First-principles data

ZrN (Fm-3m) (in tension along [100], other stresses relaxed) was studied in r2SCAN, where its energy relative to the unstrained structure at 1% tensile strain equals 1.8 meV per atom, its energy relative to the unstrained structure at 2.5% tensile strain equals 10.6 meV per atom, its energy relative to the unstrained structure at 5% tensile strain equals 38.8 meV per atom and its energy relative to the unstrained structure at 7.5% tensile strain equals 79.8 meV per atom. An ordered alloy with Y on 1 of 2 Al sites in AlN (P63mc) (wurtzite structure, neutral AlYN2 cell of symmetry P3m1, Y fills whole (0001) planes, in shear on (10-10) along [-12-10], other stresses relaxed) was studied in r2SCAN, where its energy increase ΔE relative to the unsheared crystal at 15.7% shear strain equals 47.7 meV per atom, its energy increase ΔE relative to the unsheared crystal at 17.5% shear strain equals 56.0 meV per atom and its energy increase ΔE relative to the unsheared crystal at 21% shear strain equals 70.3 meV per atom. TaN (Fm-3m) (in tension along [111], other stresses relaxed) was studied in r2SCAN (remark: in r2SCAN the structure is unstable, or nearly so, even before it's strained), where its energy relative to the unstrained structure at 45% tensile strain equals 1210.1 meV per atom, its energy relative to the unstrained structure at 47.5% tensile strain equals 1354.0 meV per atom, its energy relative to the unstrained structure at 50% tensile strain equals 1499.5 meV per atom, its energy relative to the unstrained structure at 52.5% tensile strain equals 1645.3 meV per atom, its energy relative to the unstrained structure at 55% tensile strain equals 1790.3 meV per atom and its energy relative to the unstrained structure at 57.5% tensile strain equals 1933.9 meV per atom. Ordered B-for-Si substitution (1 per 16 Si sites) in Si (Fd-3m) (neutral Si15B cell of symmetry F-43m, in tension along [111], other stresses relaxed) was studied in r2SCAN, where its energy relative to the unstrained structure at 1% tensile strain equals 1.0 meV per atom, its energy relative to the unstrained structure at 2.5% tensile strain equals 6.1 meV per atom, its energy relative to the unstrained structure at 5% tensile strain equals 24.4 meV per atom, its energy relative to the unstrained structure at 7.5% tensile strain equals 54.4 meV per atom, its energy relative to the unstrained structure at 10% tensile strain equals 95.4 meV per atom and its energy relative to the unstrained structure at 12.5% tensile strain equals 145.5 meV per atom. Within r2SCAN, Rh (Fm-3m) (in biaxial tension in (111), equal strains in the plane, free along its normal) (remark: run without spin, though a magnetic state lies lower at the highest stress) is found to have a strain energy Es at biaxial strain ε = 0.8% of 3.2 meV per atom, a strain energy Es at biaxial strain ε = 2% of 19.3 meV per atom, a strain energy Es at biaxial strain ε = 4% of 71.8 meV per atom, a strain energy Es at biaxial strain ε = 6% of 149.7 meV per atom and a strain energy Es at biaxial strain ε = 8% of 246.0 meV per atom. Ordered Sb-for-As substitution (1 per 4 As sites) in GaAs (F-43m) (neutral Ga4As3Sb cell of symmetry P-43m, in shear on (111) along [11-2], other stresses relaxed) was studied in r2SCAN, where its energy increase ΔE relative to the unsheared crystal at 21% shear strain equals 94.4 meV per atom, its energy increase ΔE relative to the unsheared crystal at 24.5% shear strain equals 122.5 meV per atom, its energy increase ΔE relative to the unsheared crystal at 28% shear strain equals 152.0 meV per atom, its energy increase ΔE relative to the unsheared crystal at 31.5% shear strain equals 182.3 meV per atom, its energy increase ΔE relative to the unsheared crystal at 35% shear strain equals 212.1 meV per atom and its energy increase ΔE relative to the unsheared crystal at 38.5% shear strain equals 241.7 meV per atom. Within r2SCAN, WSi2 (I4/mmm) (C11b structure, in tension along [110], other stresses relaxed) is found to have an energy relative to the unstrained structure at 1% tensile strain of 2.0 meV per atom, an energy relative to the unstrained structure at 2.5% tensile strain of 11.9 meV per atom, an energy relative to the unstrained structure at 5% tensile strain of 44.5 meV per atom, an energy relative to the unstrained structure at 7.5% tensile strain of 93.6 meV per atom and an energy relative to the unstrained structure at 10% tensile strain of 155.5 meV per atom. Cu (Fm-3m) (in shear on (111) along [-1-12], other stresses relaxed) was studied in r2SCAN (remark: past the first instability in r2SCAN), where its energy increase ΔE relative to the unsheared crystal at 14% shear strain equals 33.4 meV per atom, its energy increase ΔE relative to the unsheared crystal at 17.5% shear strain equals 52.9 meV per atom, its energy increase ΔE relative to the unsheared crystal at 21% shear strain equals 75.8 meV per atom, its energy increase ΔE relative to the unsheared crystal at 24.5% shear strain equals 100.9 meV per atom, its energy increase ΔE relative to the unsheared crystal at 28% shear strain equals 126.7 meV per atom and its energy increase ΔE relative to the unsheared crystal at 31.5% shear strain equals 152.2 meV per atom. MoSi2 (I4/mmm) (C11b structure, in biaxial tension in (100), equal strains in the plane, free along its normal) was studied in r2SCAN (remark: past the first instability in r2SCAN), where its strain energy Es at biaxial strain ε = 10% equals 326.4 meV per atom, its strain energy Es at biaxial strain ε = 12% equals 436.9 meV per atom, its strain energy Es at biaxial strain ε = 13% equals 492.9 meV per atom, its strain energy Es at biaxial strain ε = 13.5% equals 520.7 meV per atom and its strain energy Es at biaxial strain ε = 14% equals 547.8 meV per atom. W (Im-3m) (in shear on (110) along [1-11], other stresses relaxed) was studied in r2SCAN, where its energy increase ΔE relative to the unsheared crystal at 1.4% shear strain equals 1.7 meV per atom, its energy increase ΔE relative to the unsheared crystal at 3.5% shear strain equals 10.4 meV per atom, its energy increase ΔE relative to the unsheared crystal at 7% shear strain equals 40.1 meV per atom, its energy increase ΔE relative to the unsheared crystal at 10.5% shear strain equals 86.7 meV per atom, its energy increase ΔE relative to the unsheared crystal at 14% shear strain equals 145.7 meV per atom and its energy increase ΔE relative to the unsheared crystal at 17.5% shear strain equals 210.9 meV per atom. Within r2SCAN, ZnO (P63mc) (wurtzite structure, in shear on (10-10) along [0001], other stresses relaxed) is found to have an energy increase ΔE relative to the unsheared crystal at 21% shear strain of 62.3 meV per atom, an energy increase ΔE relative to the unsheared crystal at 24.5% shear strain of 84.8 meV per atom and an energy increase ΔE relative to the unsheared crystal at 28% shear strain of 110.1 meV per atom. GaN (P63mc) (wurtzite structure, in compression along [10-10], other stresses relaxed) was studied in r2SCAN, where its E_strain at 12% compressive strain equals 154.5 meV per atom, its E_strain at 14% compressive strain equals 206.9 meV per atom, its E_strain at 16% compressive strain equals 264.0 meV per atom and its E_strain at 17% compressive strain equals 292.3 meV per atom.